Computed values

We ran r²SCAN+rVV10 on Pa₂S₆Sr (P3̄1m) and found that its 6d-projected electron count per Pa site in the occupied bands is 2.7, its 5f-projected electron count per Pa site in the occupied bands is 1.6, its occupied Pa 5f band center relative to the valence band maximum is -0.91 eV, its 3p-projected electron count per S site in the occupied bands is 4.5 and its occupied S 3p band center relative to the valence band maximum is -1.42 eV. When AgK₃Se₈Sn₃ (P4/nbm) is calculated with r²SCAN+rVV10, the minimum Sn–Se interatomic distance is 2.50 Å, the minimum Ag–Se interatomic distance is 2.77 Å and the minimum K–Se interatomic distance is 3.31 Å. When B₄Ni (Cm) is calculated with r2SCAN meta-GGA, the incompressibility is 189 GPa. We ran r2SCAN meta-GGA on GeSb₃Zr₅ (P6₃/mcm) and found that its computed band gap is 0.00 eV.